Computed values

| compound | case | theory | remark | result |
|---|---|---|---|---|
| the reactant complex of the gas-phase reaction MoH2Cp2 + Si(OH)2(OSiH3)2 → MoH(OSi(OH)(OSiH3)2)Cp2 + H2 | singlet; second reactant: a molecular model of a geminal silanol; surface modeled: silica | ωB97X-D3(BJ) | - | Mo-H distance (bond that the reaction breaks) 1.67 Å; Mo-H Mayer bond order (bond that the reaction breaks) 0.80; H-O distance (bond that the reaction breaks) 0.98 Å; H-O Mayer bond order (bond that the reaction breaks) 0.87; Mo-O distance (bond that the reaction forms) 3.61 Å; Mo-O Mayer bond order (bond that the reaction forms) 0.00 |
| aqueous cleavage of the Ga-O bond of Ga(OH)2(H2O)-OSn(OH)3 (a cluster model of an oxide of In, Ga, Zn or Sn, such as IGZO or ITO) by HF with H3O⁺ | 3 more waters included explicitly, 1 mol dm⁻³ etchant with its components already associated, metal first takes up the new ligand | r2SCAN-D4/SMD//B3LYP-D4 | this method missed its lab check; the change with temperature is unreliable; the metal has fewer neighbors than in many solids, so may react far more easily than its film; the metal may hold too few waters; ωB97M-V's barriers on metals are below measured ones; forms with a further bridge, which can be much lower, were left out | log10 of the Eyring rate per bond in s⁻¹ (80 °C, 1 mol/L of preassociated etchant) 8.5 |
| O-site N dopant in amorphous InGaZnO (In/Ga/Zn = 2/1/2) | O site with d(O–Ga) = 1.82 Å and d(O–In) = 2.17, 2.27, 2.31 Å in the defect-free cell | DD-PBE0 | a learned potential made the glass; not checked against measurements, and a related check on crystals missed; one site in one model | reaction energy of filling the O vacancy (negative if favourable) (from ½N2, charge 0 when empty and -1 when filled, Fermi level at the conduction band minimum) -0.66 eV; reaction energy of filling the O vacancy (negative if favourable) (from ½N2, charge +2 when empty and -1 when filled, Fermi level at the conduction band minimum) -1.38 eV |
| the reaction HCOO* → HCO* + O* on Co(0001) | - | harmonic transition-state theory on RPBE//rev-vdW-DF2 | - | log10 of the forward rate constant in s⁻¹ (200 °C) 0.7; log10 of the forward rate constant in s⁻¹ (300 °C) 2.7; log10 of the forward rate constant in s⁻¹ (400 °C) 4.2; log10 of the backward rate constant in s⁻¹ (300 °C, per site at unit coverages) 7.2 |